DFT (PBEsol) predicts that A15 trichromium silicide (-2.4% biaxial strain in the (001) plane) (remark: without LO-TO splitting) has a maximum zone-center phonon frequency (no LO-TO splitting) of 469 1/cm.